compound, space group, system, functional, remark, result
HfNi2Si2, I4/mmm, r2SCAN structure, DFT (PBEsol), -, "ballistic-limit conductance per cross-sectional area, current crossing the (001) plane 0.911 ×10¹⁵ S/m²; ballistic-limit conductance per cross-sectional area, current crossing the (100) plane 0.701 ×10¹⁵ S/m²; ballistic-limit conductance per cross-sectional area, current crossing the (110) plane 0.670 ×10¹⁵ S/m²; ballistic-limit conductance per cross-sectional area, current crossing the (101) plane 0.746 ×10¹⁵ S/m²; ballistic-limit conductance per cross-sectional area, current crossing the (111) plane 0.681 ×10¹⁵ S/m²"
"indium gallium oxide (amorphous, 3 In per 1 Ga)", -, "In atom (neighbours O at 2.02, 2.10, 2.20, 2.21 and 2.26 Å; nearest metal Ga at 3.16 Å; 2.41 Å from the defect) at an O vacancy (charge +1; the missing O was bonded to 3 In and 1 Ga; nearest metals Ga at 1.9 Å, In at 2.1 Å, In at 2.4 Å, In at 2.5 Å and In at 3.7 Å)", DFT (r2SCAN), not checked against measurements; a learned potential made the glass; this method's Ga and In couplings were 30 to 70% too small in two measured radicals; the isotropic part lacks core polarization; this form is never the stable one in HSE06, a_iso(¹¹⁵In) 70.5 MHz; ¹¹⁵In A-tensor principal value (smallest by absolute value) 66.3 MHz; ¹¹⁵In hyperfine coupling tensor principal component (intermediate in magnitude) 67.8 MHz; strongest principal hyperfine coupling to the indium-115 nucleus 77.5 MHz